ZrTaC2 (P4/mmm); optB86b-vdW; average DOS within approximately ±0.2 eV of the Fermi level: 0.287 states/eV per atom; average Fermi velocity: 7.358 10⁵ m/s; G_VRH: 205.2 GPa; E_Hill: 494.7 GPa; stiffness matrix element C11: 531.6 GPa; stiffness matrix element C12: 190.0 GPa
Ni3Sn-type Ti3In; LDA (remark: doubtful); average DOS within approximately ±0.2 eV of the Fermi level: 0.888 states/eV per atom